First-principles data

formula, space group, case, theory, remark, result, measured
"In-substituted Ga0.75Sc0.25N in the zinc blende structure, with an In cation site fraction of 8.33%", -, "cell and ions relaxed to zero stress, single Ga32Sc12In4N48 SQS cell", DFT (PBEsol), not checked against measurements, lattice parameter a 4.625 Å, -
"calcium and germanium co-doped GaN, rocksalt phase, at 8.33% and 8.33% of the cation sites, respectively", -, "cell and ions relaxed to zero stress, single Ga40Ca4Ge4N48 SQS cell", DFT-LDA, not checked against measurements, lattice parameter a 4.238 Å, -
Ca-Zr co-doped wurtzite AlN with 16.7% Ca and 16.7% Zr on the cation sites, -, "(0001) growth plane, -2% biaxial strain, disorder represented by a single quasi-random Al32Ca8Zr8N48 supercell", r2SCAN+rVV10, not checked against measurements, lattice parameter a 3.240 Å; lattice parameter c 5.252 Å, -
polar orthorhombic (Pca21) Hf0.5Zr0.5O2 with Lu on 12.5% of the cation sites and compensating vacancies on 3.12% of the O sites, -, "stress-free, one quasi-random Hf14Zr14Lu4O62 cell", DFT (PBEsol), not checked against measurements, lattice parameter a 5.235 Å; cell length b 5.062 Å; lattice parameter c 5.105 Å, -
"Sc-substituted AlN in the zinc blende structure, with a Sc cation site fraction of 27.1%", -, "cell and ions relaxed to zero stress, single Al35Sc13N48 SQS cell", r2SCAN+rVV10, -, lattice parameter a 4.500 Å, -
"h-BN-like Al0.75Sc0.25N with 4.17% Y substitution on the cation sublattice, layers constrained to be planar", -, "cell and ions relaxed to zero stress, single Al34Sc12Y2N48 SQS cell", DFT (PBEsol), not checked against measurements, lattice parameter a 3.427 Å; lattice parameter c 4.296 Å, -
Zn-Ge co-doped wurtzite AlN with 12.5% Zn and 12.5% Ge on the cation sites, -, "cell and ions relaxed to zero stress, single Al36Zn6Ge6N48 SQS cell", DFT (PBEsol), not checked against measurements, lattice parameter a 3.131 Å; lattice parameter c 5.048 Å, -
AlB2-type TaB2, P6/mmm, -, DFT (PBEsol), -, lattice parameter a 3.087 Å; c 3.281 Å, "a = 3.078, c = 3.265 Å (AlB2 type)"
Li-Si co-doped wurtzite GaN with 2.08% Li and 4.17% Si on the cation sites, -, "cell and ions relaxed to zero stress, single Ga45Si2LiN48 SQS cell", r2SCAN meta-GGA, not checked against measurements, lattice parameter a 3.174 Å; lattice parameter c 5.167 Å, -
layered hexagonal (held flat) Al0.67Sc0.33N with compensating vacancies on 2.08% of the cation sites and compensating vacancies on 2.08% of the N sites, -, "cell and ions relaxed to zero stress, single Al31Sc16N47 SQS cell", DFT (PBEsol), -, lattice parameter a 3.437 Å; lattice parameter c 4.282 Å, -
CaNi2Ge2, I4/mmm, -, r2SCAN meta-GGA, -, lattice parameter a 4.0483 Å; c 9.9808 Å, -
"h-BN-like AlN with 33.3% Lu substitution on the cation sublattice, layers constrained to be planar", -, "0% biaxial strain relative to the wurtzite phase's (0001) plane, one Al32Lu16N48 SQS cell", r2SCAN meta-GGA, not checked against measurements, lattice parameter a 3.316 Å; lattice parameter c 4.728 Å, -
fluorite-type NiSi2, -, -, r2SCAN meta-GGA, -, lattice parameter a 5.3861 Å, a = 5.406 Å (cubic)
wurtzite Al0.75Sc0.25N with Zr on 6.25% of the cation sites and compensating vacancies on 2.08% of the cation sites, -, "(0001) film at -1% biaxial strain, one quasi-random Al32Sc12Zr3N48 cell", r2SCAN meta-GGA, not checked against measurements, lattice parameter a 3.246 Å; lattice parameter c 5.004 Å, -
wurtzite-structure Al0.75Sc0.25N with 4.17% of its cation sites occupied by B, -, "cell and ions relaxed to zero stress, single Al34Sc12B2N48 SQS cell", r2SCAN+rVV10, not checked against measurements, lattice parameter a 3.201 Å; lattice parameter c 4.960 Å, -
coherent rutile TiO2/GeO2 multilayer with periodic (110) stacking, -, "2 and 2 cation planes in turn, stress-free, space group Pmma, the ideal rutile cell's axes a ≤ b", DFT-LDA, not checked against measurements, lattice parameter a 4.477 Å; unit-cell dimension b 4.477 Å; c 2.889 Å; unit-cell volume per formula unit (V/Z) 28.95 Å³, -